DFT results

DFT (r2SCAN) gives LaRh2Si2O in I4/mmm (remark: doubtful) a mean distance from O to its 2 nearest neighbours of 1.746 Å.